First-principles data

Formula	Space group	Case	experiment	Functional	Remark	Result
TaGe2	P3_212	As incorporated on the Ge sublattice, 1 in every 18 substituted	-	optB88-vdW	doubtful: it includes the strain energy of another functional's geometry	substitution energy 0.2 eV
zinc blende InSb	-	(110)-oriented surface, 9.2 Å thin film	-	DFT (PBE)	doubtful: it includes the strain energy of another functional's geometry	surface energy 0.3 J/m2
In3NAs2	P3m1	neutral vacancy on the In sublattice (next to 4 As), pure-element reservoirs, 24-atom supercell	-	MACE-MPA-0 (machine-learned potential)	-	formation energy 2.1 eV
fcc Cu	-	(001)-oriented surface, 7.2 Å thin film	bulk Cu (Fm-3m): band gap = 0 eV (a metal, no gap)	DFT (PBE)	-	calculated band gap 0.0 eV